Calculated properties

Calculations on one impact of a neutral 25 eV Ar atom on β-Si3N4(0001) with 6.0 F and 6.0 NH per nm² (incident along the normal, on a line that passes 0.15 Å from H 0.7 Å above the top and 0.52 Å from N 0.2 Å below the top, slab at 0 K) with r2SCAN molecular dynamics (remark: not checked against measurements; the slab is thin for this impact; one trajectory, not a mean) yield a count of broken slab bonds among the remaining atoms after relaxation of 1 and a post-relaxation number of new bonds between the remaining slab atoms of 1.